Task: estimate the DFT-r2SCAN result for a neutral Al vacancy in V3Al (Pm-3n) (Al-rich) (remark: ends as V on Al's site beside a vacancy of V).
Answer: formation energy 3.53 eV

Task: estimate the r²SCAN+U+rVV10 result for a neutral Rb vacancy in Rb3Mn2Cl7 (I4/mmm) (in the rubidium-rich limit, 4e position at fractional coordinates 0, 0, 0.18).
Answer: formation energy 5.13 eV